Calculated properties

[r2SCAN] Lu2Au (Pnma): states at Fermi level with spin-orbit coupling = 0.47 per eV per atom